{"formula": "a-Ga₂O₃", "case": "Ga atom (neighbours O at 1.93, 1.94, 2.00 and 2.05 Å; H at 1.65 Å; nearest metal Ga at 2.96 Å; 1.65 Å from the defect) at an O vacancy holding one H (charge +1; as H on metal; the missing O was bonded to 3 Ga; nearest metals Ga at 1.7 Å, Ga at 1.8 Å, Ga at 2.4 Å, Ga at 3.0 Å and Ga at 3.1 Å)", "xc": "HSE06 ΔSCF on r2SCAN geometries", "remark": "not checked against measurements; a learned potential made the glass; includes a lasting rearrangement of the glass; without the cell's charged background, about 0.2 eV higher per unit of positive charge", "ΔBE(Ga 2p) relative to the Ga mean in the defect-free film [eV]": 0.23}